DFT results

crystal  symmetry  case  theory  average outward displacement of the defect's nearest neighbors [angstrom]  largest displacement of a host atom [angstrom]
InAl3PAs3  Pm  neutral Al-on-P antisite, 32-atom cell  GGA-PBEsol  0.155  0.164
CaSrF4  R-3m  neutral F vacancy (10-fold site), 24-atom cell  GGA-PBEsol  0.001  0.041
CuAu-I AlGaAs2  -  point defect V_Ga^{0}, periodic cell with 32 atoms  GGA-PBE  -0.135  0.135
CdHgS2  P3m1  neutral Hg vacancy (site 2 of 3), 36-atom cell  GGA-PBEsol  -0.147  0.194
VPt2Si3  Pmc21  neutral Pt vacancy (next to 2 Pt, 5 Si and 3 V), 24-atom cell  LDA  -0.059  0.182
Li2CuS2  P-4m2  point defect Cu_Li^{0} (site 1 of 2), (001) biaxial strain ε = -1.5% (indexed on the ordered crystal's axes), 30 atoms per cell  GGA-PBE  -0.096  0.106
SnSi3  P-4m2  point defect V_Sn^{0}, periodic cell with 32 atoms  GGA-PBE  -0.412  0.635
In4GaAs5  Cm  point defect V_In^{0} (site 2 of 4), periodic cell with 30 atoms  r²SCAN  -0.317  0.344
Al5P3As2  R3m  point defect Al_As^{0} (site 2 of 2), periodic cell with 30 atoms  GGA-PBEsol  0.079  0.213
InAl5PAs5  Cm  point defect V_As^{0} (site 5 of 5), periodic cell with 36 atoms  r²SCAN  -0.183  0.933
SnPb3Se4  Pm-3m  point defect Sn_Se^{0} (next to 4 Pb and 2 Sn), periodic cell with 32 atoms  GGA-PBEsol  0.043  0.047
MgCdZn4O6  P3m1  point defect V_Zn^{0} (site 1 of 4), periodic cell with 36 atoms  GGA-PBE  0.279  0.289
Pb2STe  R-3m  point defect V_Te^{0}, periodic cell with 28 atoms  r²SCAN  -0.111  0.148
rock-salt indium(III) phosphide  -  point defect In_P^{0}, periodic cell with 32 atoms  r²SCAN  0.190  0.190
Ta3NbC4  Pm-3m  point defect V_Ta^{0}, periodic cell with 32 atoms  GGA-PBE  0.020  0.080
InAlP2  P-4m2  point defect P_Al^{0}, periodic cell with 32 atoms  GGA-PBE  0.043  0.047
MoSeTe  P-3m1  neutral Se vacancy, under +1.2% of biaxial strain in the (0001) plane (on the ordered crystal's own axes), 24-atom cell  rev-vdW-DF2  -0.025  0.043
CoNiSi4  R-3m  neutral Co vacancy, 24-atom cell  GGA-PBEsol  -0.044  0.123
TaNb3C4  Pm-3m  point defect V_Nb^{0}, periodic cell with 32 atoms  GGA-PBEsol  0.008  0.061
D019 YAl3  P63/mmc  neutral Al vacancy, 24-atom cell  r²SCAN  -0.005  0.047
Mg8S4Se3Te  P3m1  neutral S vacancy (site 3 of 4), 48-atom cell  r²SCAN  -0.172  0.331
InGaAsSb  R3m  point defect As_Sb^{0}, periodic cell with 28 atoms  GGA-PBE  -0.133  0.136
SnSi5C6  C2  point defect C_Si^{0} (site 1 of 3), periodic cell with 36 atoms  r²SCAN  -0.195  0.212
Ta10Ge3Si3  Fmm2  point defect V_Ge^{0} (next to 1 Si and 8 Ta), periodic cell with 32 atoms  GGA-PBE  -0.084  0.170